| crystal | space group | case | functional | remark | result | measured |
|---|---|---|---|---|---|---|
| Sr2CN2O | R-3m | - | DFT (PBEsol) | - | compression modulus 75 GPa | - |
| Al7PAs4Sb2 | R3m | - | PET-MAD-S 1.6 (machine-learned potential) | without LO-TO splitting | ω_max(Γ) 433 cm-1 | - |
| ordered Si0.3Ge0.7 | R3m | -2% biaxial strain parallel to (0001) | Tersoff (force field) | - | cell volume per atom 21 A^3/atom | - |
| ordered MoSe1.25S0.25Te0.5 | P1 | - | TASK | - | me* 0.75 m_e | - |
| CoWF6 | R-3 | constrained to the MnWF6 lattice | DFT (PBEsol) | - | D(E) averaged from about 0.2 eV below to about 0.2 eV above EF 0.735 states/eV per atom; spin polarization P close to the Fermi level -100 %; largest local magnetic moment (spin contribution) 2.370 μ_B | - |
| GeSi2 | I-4m2 | -3% biaxial strain parallel to (001) | rMGGAC | - | calculated lowest direct band-gap energy E_dir 1.302 eV | - |
| CaPt2B2C | I4/mmm | - | r2SCAN+rVV10 | - | D(E) averaged from about 0.2 eV below to about 0.2 eV above EF 0.137 states/eV per atom | - |
| TiNbMoCu | F-43m | - | BEEF-vdW | - | cell volume per atom 16 A^3/atom | - |
| ScPt2Pb | Fm-3m | - | DFT (PBEsol) | - | formation energy -0.7 eV atom⁻¹ | - |
| Sr2Cr2OSe2F2 | I4/mmm | external pressure of 12 GPa | PET-OMat-S (machine-learned potential) | - | cell volume per atom 16 A^3/atom | - |
| Pb3SrTa2O9 | P6_3/m | - | r2SCAN+rVV10 | - | formation energy -2.4 eV atom⁻¹ | - |
| stannite copper zinc germanium selenide | - | -1% biaxial strain parallel to (001) | MACE-MPA-0 (machine-learned potential) | without LO-TO splitting | ω_max(Γ) 245 cm-1 | - |
| ZnCdAs2O7 | Cc | - | r2SCAN+rVV10 | - | formation energy -1.5 eV atom⁻¹ | - |
| TiSnS3Se | C2/m | - | DFT (PBEsol) | - | softest optical mode frequency at q = 0 (negative if unstable) -103.1 cm-1 | - |
| SrMg2Ti2O7 | Imm2 | -3% [100] uniaxial strain, lateral dimensions fixed | DFT (PBEsol) | - | calculated energy gap 2.3 eV | - |
| PtTeCl2 | P-1 | - | r2SCAN+rVV10 | - | compression modulus 28 GPa | - |
| Mo4W3Al | Pmmm | - | SOGGA | - | cell volume per atom 15 A^3/atom | - |
| ordered In0.5Ga0.5S0.5Se0.5 | Pmn2_1 | - | PET-MAD-S 1.6 (machine-learned potential) | doubtful: it relaxed to a cell whose proportions differ from the given one's by over 8% | formation energy -0.6 eV atom⁻¹ | - |
| indium monosulfide | Pnnm | -1.6% biaxial strain parallel to (001) | PBEsol on HSE06 bands + SOC | - | direction-averaged μe at 300 K 129.0 cm2/V·s; average electron mobility in the strained plane at 300 K 143.2 cm2/V·s; mobility of electrons along the normal to the strained plane at T = 300 K 100.8 cm2/V·s; direction-averaged hole drift mobility at 300 K 77.60 cm2/V·s; hole mobility at 300 K averaged over directions in the strained plane 77.22 cm2/V·s; 300 K hole mobility in the direction normal to the strained plane 78.35 cm2/V·s | unstrained InS (orthorhombic, Pnnm): electron mobility = 50 cm²/(V s) |
| Ca4O3F2 | C2/m | - | DFT (r2SCAN) | - | formation energy -3.5 eV atom⁻¹ | - |
| CdZn5Se2Te4 | P3m1 | - | DD-RSH-CAM | - | calculated energy gap 2.0 eV | - |
| Nb4TaMo | P-3m1 | - | SG4 | - | D(E) averaged from about 0.2 eV below to about 0.2 eV above EF 1.234 states/eV per atom | - |
| BaCaSn3O8 | Cm | - | DFT (LDA) | - | me* 0.35 m_e | - |
| Rb2AuAs | Cmcm | - | DFT (PBEsol) | - | compression modulus 20 GPa | - |